| compound | system | functional | remark | ΔBE(Ru 3d5/2) vs. the substrate peak [eV] |
|---|---|---|---|---|
| RuAl(110) (clean surface) | surface Ru atom (bonded to 6 Al and 4 Ru, and to F of the adsorbate; level with the adsorbate-free surface's top heavy atom; one of 3 alike) beside reacted SF4 (split into FS (on Ru), F (on Al) and 2 × F (on Al and Ru)), adsorbed at an areal density of 1.00/nm² | RPBE ΔSCF on r2SCAN+rVV10 geometries | its lab check passed, but had no case like this; other products may be lower | -0.19 |